First-principles data

Calculations on Zn2CdMg2Se5 (space group Imm2) with MACE-MPA-0 (machine-learned potential) yield a min. optical phonon freq. at Γ (imag. as negative) of 41.83 cm^-1.
Calculations on BiNaK2 (space group P6_3/mmc) with PET-OMAD-S (machine-learned potential) yield a min. optical phonon freq. at Γ (imag. as negative) of 31.39 cm^-1.
Calculations on PdCu2Al (space group F-43m) with PET-MAD-S 1.6 (machine-learned potential) yield a min. optical phonon freq. at Γ (imag. as negative) of 143.8 cm^-1.
With DFT (PBEsol), we obtain for Pt2Ru5 (space group Immm) a min. optical phonon freq. at Γ (imag. as negative) of 92.99 cm^-1.
With PET-OMat-S (machine-learned potential), we obtain for AlFeMnV (space group F-43m) a min. optical phonon freq. at Γ (imag. as negative) of 232.4 cm^-1.
With MACE-MPA-0 (machine-learned potential), we obtain for SnPdAu2 (space group I-4m2) a min. optical phonon freq. at Γ (imag. as negative) of 60.42 cm^-1.
Calculations on ordered In0.5Ga0.5F3 (space group R-3) with PET-MAD-S 1.6 (machine-learned potential) yield a min. optical phonon freq. at Γ (imag. as negative) of 137.5 cm^-1.
Calculations on NiCoFe3 (space group R3m) with PET-OMat-S (machine-learned potential) (remark: not the ground state) yield a min. optical phonon freq. at Γ (imag. as negative) of 29.29 cm^-1.
With DFT (PBEsol), we obtain for In2Au3Sb (space group Cmcm) a min. optical phonon freq. at Γ (imag. as negative) of 32.58 cm^-1.
Calculations on Pt5Co3 (space group P4/mmm) with DFT (PBEsol) yield a min. optical phonon freq. at Γ (imag. as negative) of 54.27 cm^-1.
Calculations on Hf2CSe (space group R3m) with PET-OMAD-S (machine-learned potential) yield a min. optical phonon freq. at Γ (imag. as negative) of 129.3 cm^-1.
With DFT (PBEsol), we obtain for Zr8NO2 (space group P-3m1) a min. optical phonon freq. at Γ (imag. as negative) of 53.99 cm^-1.